Calculated properties

crystal; symmetry; case; method; remark; result
Y atom dissolved interstitially in amorphous TiB₂; -; seeded in the largest open-volume sites and relaxed, site-averaged; RPBE on r²SCAN geometries; "not checked against measurements; a learned potential made the glass; the glass settled further at some sites"; dissolution energy relative to bulk Y -1.18 eV
amorphous oxide with a metal composition of In:Ga:Zn = 2:3:1; -; "O atom (bonded to 1 In and 2 Ga; to 2 In and 1 Ga without the defect; 2.90 Å from the defect) at an O vacancy holding one H (charge -1; as H on metal; the missing O was bonded to 3 In; nearest metals In at 1.8 Å, In at 2.3 Å, In at 2.5 Å, Zn at 2.9 Å and Ga at 3.0 Å)"; DFT (r2SCAN); "such values missed their lab check; a learned potential made the glass; metals trap two of the electrons, and in HSE06 such forms are almost never as stable as charge +1"; "C_Q (e²qQ/h) of ¹⁷O 5.43 MHz; EFG asymmetry parameter η 0.38"
amorphous Ga-Zn oxide (Ga:Zn = 5:1); -; "Ga atom (bonded to 4 O; 2.49 Å from the defect) at interstitial H (charge +1; as a hydroxyl; nearest metals Ga at 2.4 Å, Ga at 2.5 Å, Ga at 2.9 Å, Ga at 3.1 Å and Zn at 3.3 Å)"; HSE06 on r²SCAN geometries; "such values missed their lab check; a learned potential made the glass"; C_Q(⁷¹Ga) -21.6 MHz
bixbyite In2O3; Ia-3; vanadium (V, which isn't a vacancy) on In's site, charge 0, spin 1, on the In site with 6 O at a mean 2.19 Å, about C2 symmetry, nucleus: In with 6 O at 2.12 to 2.25 Å, 3.35 Å from the atom with the most spin, mean of 2 alike; r²SCAN on HSE06 geometries; the isotropic part lacks core polarization; "indium-115 isotropic HFC constant 62.7 MHz; ¹¹⁵In anisotropic HF coupling A_aniso (A∥ = A_iso + 2A_aniso) 0.77 MHz"
gaseous HCHO; -; name: formaldehyde; G0W0@ωB97X-D3(BJ)//ωB97X-D3(BJ); not checked against measurements; "binding energy of the occupied level numbered 5 from the HOMO, degenerate sets counted once 21.6 eV; binding energy of the occupied level numbered 6 from the HOMO, degenerate sets counted once 33.0 eV"
the reaction Ni(EtCp)2(g) + 7/4 HCHO(g) → Ni(s) + 9/4 cyclo[C(CHCH3)CHCHCHCH](g) + 7/4 H2O(g); -; -; RPBE//rev-vdW-DF2; this method missed its lab check, putting depositions too far uphill; "reaction energy from total electronic energies -0.83 eV; Gibbs free energy of reaction at 200 °C and 1 bar partial pressure of each gas -1.75 eV; Gibbs free energy of reaction at 300 °C and 1 bar partial pressure of each gas -1.93 eV; Gibbs free energy of reaction at 400 °C and 1 bar partial pressure of each gas -2.12 eV"
TS for inward diffusion of O at W(110); -; most weakly bound O adatom at a coverage of 10.5 atoms/nm² (6 per cell), the rest remaining adsorbed, between its most stable surface site and its most stable subsurface site within 2.15 Å of the surface; rev-vdW-DF2; the saddle leads to a state with another adatom moved; "h_O above the clean-surface top atomic plane -0.26 angstrom; shortest O–W distance 1.97 angstrom; nearest O–O distance for the O atom 2.38 angstrom; d(O–O) to the nearest other atom of the adlayer 2.38 angstrom; Bader charge on O -1.20 e"
ordered Mg₀.₁₂₅Zn₀.₈₇₅Se; F4̄3m, No. 216; Ba substitutional on Zn, ordered alloy, Wyckoff position 4b coordinated by 4 Se atoms at 2.47 Å on average, in the growth limit that minimizes the defect formation energy, with Ba and Zn chemical potentials of -3.07 and 0 eV referenced to the pure elements; r²SCAN with HSE06 band edges; "not converged with the cell's size; not checked against measurements"; "energy of formation for net charge +2 with the electron chemical potential at the VBM 2.33 eV; energy of formation for net charge +1 with the electron chemical potential at the VBM 1.84 eV; energy of formation for net charge 0 with the electron chemical potential at the VBM 2.12 eV; defect formation energy E^f for a mid-gap Fermi level 2.12 eV"
the gas-phase oxidative addition Ir(hfac)(CO) + CH3CH2I → Ir(C2H5)(hfac)I(CO); -; hfac: hexafluoroacetylacetonate; ωB97M-V//ωB97X-D3(BJ); "this method missed its lab check on activation energies; backside and radical paths weren't searched"; enthalpy of the singlet transition state relative to the separated reactants at 298 K -64.7 kJ mol⁻¹
wurtzite GaN with Gd on 33.3% of the cation sites; -; (0001) film at -1% biaxial strain, one quasi-random Ga32Gd16N48 cell, lowest unconstrained path found for polarization reversal in 48 formula units; DFT (r2SCAN); "not checked against measurements; may be too low"; polarization reversal barrier 45.6 meV per formula unit
the reaction SiBr2I2* → SiBrI2* + Br* on Si-terminated HfSi(210) (axes b < c < a); -; -; harmonic transition-state theory on RPBE//rev-vdW-DF2; "an adsorbate has partly split; it probably has a faster way to split"; "log10 kf(200 °C) in s⁻¹ 10.0; log10 kf(300 °C) in s⁻¹ 10.4; log10 kf(400 °C) in s⁻¹ 10.7"
Mo diffusion along the (202̄1)[12̄10] symmetric tilt grain boundary in hcp Ru; -; -; RPBE; the same calculation in r2SCAN missed its lab check; "substitutional molybdenum energy relative to the most stable molybdenum state there 0.00 eV; relative energy of the substitutional Mo–vacancy pair on Ru sites, referenced to the most stable Mo state there 1.65 eV"